RbInSbH (space group P3m1, trigonal) by DFT-PBEsol (remark: without LO-TO splitting) -> highest zone-center phonon frequency 1392 cm-1
ScNiPdIn (space group F4̄3m, cubic) by PBEsol+DMFT -> theoretical band gap 0.00 eV
In₃Al₂P₂Sb₃ (space group R3m, rhombohedral), on the lattice of In3Ga2P2Sb3 by DFT-HSE06 -> theoretical band gap 0.29 eV
Be₃CdS₂Se₂ (space group R3m, rhombohedral) by DFT-HSE06 -> theoretical smallest direct gap 2.190 eV, hole mass (harmonic mean over directions) 0.502 m_e